Computed values

| Compound | Symmetry | Case | Method | Result |
|---|---|---|---|---|
| GaAl2BP4 | Pmm2 | - | hybrid DFT (HSE06) | computed minimum direct band gap 1.546 eV |
| tetragonal ZnPbSSe | P4/mmm | - | DFT (r2SCAN) | electronic DOS in a window of about ±0.2 eV centered on the Fermi energy 0.185 states/eV per atom; Fermi velocity averaged over the Fermi surface 7.213 10⁵ m/s |
| cubic Fe₃Ta | Fm-3m | - | DFT (PBEsol) | net spin moment 1.26 μB per atom |
| hexagonal ReMo₃S₈ | P-6m2 | - | r²SCAN+D3(BJ)-ATM | electronic DOS in a window of about ±0.4 eV centered on the Fermi energy 0.205 states/eV per atom; spin polarisation in the vicinity of the Fermi level 44.81 %; largest single-site spin moment (m_max) 0.560 μ_B |
| WSiC2 | P3m1 | +1.2% biaxial strain in the (10-10) plane | DFT (PBEsol) | electronic DOS in a window of about ±0.2 eV centered on the Fermi energy 0.347 states/eV per atom |
| monoclinic NbSn₂VS₈ | P2/m | - | hybrid DFT (HSE06) | largest single-site spin moment (m_max) 1.810 μ_B |
| hexagonal ZrTaN₂ | P-6m2 | - | PET-MAD-S 1.6 (machine-learned potential) | formation energy per atom -1.64 eV per atom |
| rhombohedral ZnHgTe₂ | R-3m | in the unit cell of PbZnTe₂ | DFT (r2SCAN) | computed band gap Eg 0.00 eV |